Within LAK on r2SCAN geometries, an O atom (bonded to 2 In and 1 Ga; to 2 In, 1 Ga and 1 Zn without the defect; 2.14 Å from the defect) at an O vacancy holding two H (charge +2; as one H on metal and a hydroxyl; the missing O was bonded to 3 Zn; nearest metals Zn at 1.8 Å, Zn at 2.2 Å, Zn at 2.5 Å, Zn at 3.2 Å and In at 3.7 Å) in amorphous InGaZnO4 (cooled at 270 K/ps) (remark: such values missed their lab check; a learned potential made the glass) is found to have a ¹⁷O C_Q of 3.16 MHz.